Computed values

With DFT-HSE06, we obtain for Al3InP2Sb2 (space group Cm) a computed band gap of 1.31 eV. With r²SCAN+D3(BJ), we obtain for InKSi2O6 (space group C2/c) a computed band gap of 4.37 eV. With PBEsol+DMFT, we obtain for MnAuCsTe2 (space group Cmme) (remark: not the ground state) a computed band gap of 2.19 eV. Calculations on PdTl2Cl3Br (space group Amm2) (+0.8% uniaxial strain along [001]) with DSH+SOC yield a computed band gap of 3.29 eV. Calculations on wurtzite AlAs (-2.4% uniaxial strain along [0001]) with DFT-HSE06 yield a computed band gap of 2.26 eV. Experimentally, unstrained AlAs (zincblende, F-43m) has a band gap of 2.23 eV (0 K). Calculations on IrCuS2 (space group P21/m) with evGW0@r²SCAN yield a computed band gap of 1.60 eV. With DFT-r2SCAN, we obtain for AgRhTe4 (space group P2/m) a computed band gap of 0.00 eV. With DFT-PBEsol, we obtain for CoMo (space group Pmma) a computed band gap of 0.00 eV.